Cd$_{2}$SnSiP$_{4}$ in No. 82, (211) slab | r²SCAN | specific surface energy: 0.81 J/m²